{"formula": "HCHO on an a-SiO2 surface with an OH density of 4.1 nm⁻²", "case": "coverage 0.69 per nm², intact", "xc": "rev-vdW-DF2//r²SCAN+rVV10", "remark": "the same calculation in r2SCAN+rVV10 missed its lab check; one small patch, and a learned potential made the glass; the surface is metastable, as it has a lower form; at best metastable, as a reacted form is lower in r2SCAN+rVV10", "adsorption energy (negative if bound) [eV]": -0.69}